Calculated properties

Task: estimate the r2SCAN result for an In atom (bonded to 4 O; to 5 O without the defect; 2.52 Å from the defect) at an O vacancy (charge +2; the missing O was bonded to 3 In and 1 Ga; nearest metals In at 2.3 Å, Ga at 2.4 Å, In at 2.5 Å, In at 3.2 Å and Ga at 3.5 Å) in amorphous indium gallium oxide with an atomic In:Ga ratio of 2:1 (remark: not checked against measurements; a learned potential made the glass; without the cell's charged background, about 0.2 eV higher per unit of positive charge; with the core hole its sign may differ).
Answer: initial-state In 1s binding-energy shift (relative to its element's mean in the defect-free film) 0.45 eV and initial-state In 1s binding-energy shift (relative to the same atom without the defect) 0.30 eV

Task: estimate the r2SCAN result for an In atom (with a share of the trapped electrons; neighbours O at 2.14, 2.17, 2.19 and 2.32 Å; nearest metal Ga at 2.75 Å; 1.62 Å from the defect) at an O vacancy (charge 0; the missing O was bonded to 2 In and 1 Ga; nearest metals Ga at 1.5 Å, In at 1.6 Å, In at 2.3 Å, In at 3.2 Å and In at 3.5 Å) in amorphous In-Ga-Zn oxide (In:Ga:Zn = 10:1:1) (remark: not checked against measurements; a learned potential made the glass; with the core hole its sign may differ).
Answer: initial-state In 1s binding-energy shift (relative to its element's mean in the defect-free film) 0.58 eV and initial-state In 1s binding-energy shift (relative to the same atom without the defect) 0.71 eV

Q: What does r2SCAN give for an In atom (bonded to 5 O and 1 H; to 6 O without the defect; 1.99 Å from the defect) at an O vacancy holding two H (charge +2; as one H on metal and a hydroxyl; the missing O was bonded to 3 In and 1 Zn; nearest metals In at 2.1 Å, In at 2.2 Å, Zn at 2.7 Å, In at 2.7 Å and Zn at 2.9 Å) in In-Ga-Zn oxide (amorphous, 3:1:1 metal atomic ratio) (remark: not checked against measurements; a learned potential made the glass; without the cell's charged background, about 0.2 eV higher per unit of positive charge; with the core hole its sign may differ)?
A: The initial-state In 1s binding-energy shift (relative to its element's mean in the defect-free film) is 0.25 eV and the initial-state In 1s binding-energy shift (relative to the same atom without the defect) is 0.20 eV.

Task: estimate the r2SCAN result for an In atom (with a share of the trapped electrons; neighbours O at 2.06, 2.14, 2.21 and 2.24 Å; nearest metal Zn at 2.73 Å; 5.04 Å from the defect) at interstitial H (charge -1; as a hydroxyl; nearest metals Zn at 2.3 Å, Zn at 2.4 Å, Zn at 2.7 Å, In at 2.7 Å and In at 3.0 Å) in amorphous indium zinc oxide with an atomic In:Zn ratio of 2:1 (remark: not checked against measurements; a learned potential made the glass; it may ionize in a larger cell; metals trap two of the electrons, and in HSE06 such forms are almost never as stable as charge +1; without the cell's charged background, about 0.2 eV higher per unit of positive charge; with the core hole its sign may differ).
Answer: initial-state In 1s binding-energy shift (relative to its element's mean in the defect-free film) 0.02 eV and initial-state In 1s binding-energy shift (relative to the same atom without the defect) 0.06 eV

Task: estimate the r2SCAN result for an In atom (bonded to 5 O; 3.99 Å from the defect) at interstitial H (charge +1; as a hydroxyl; nearest metals In at 2.4 Å, In at 2.7 Å, In at 2.7 Å, In at 2.8 Å and In at 2.8 Å) in amorphous In2O3 (remark: not checked against measurements; a learned potential made the glass; without the cell's charged background, about 0.2 eV higher per unit of positive charge; with the core hole its sign may differ).
Answer: initial-state In 1s binding-energy shift (relative to its element's mean in the defect-free film) 0.34 eV and initial-state In 1s binding-energy shift (relative to the same atom without the defect) 0.01 eV